Compound; Space group; System; Theory; Density of states within about 0.4 eV of the Fermi level [states/eV per atom]
tetragonal Ca3LaPd4; P4/mmm, #123; Y_Ca defect (next to 6 Ca and 8 Pd), 1 in 12; MS-B86bl; 0.390
triclinic SrLaGa2; P-1, #2; In_Ga defect (8-fold site), 1 in 16; vdW-DF2; 0.892
tetragonal CaRuBN; P4/nmm, #129; -; HSE; 0.387
hexagonal Ta2NbN3; P6_3/mmc, #194; neutral V_Ta defect, 48-atom cell; HSE12; 0.205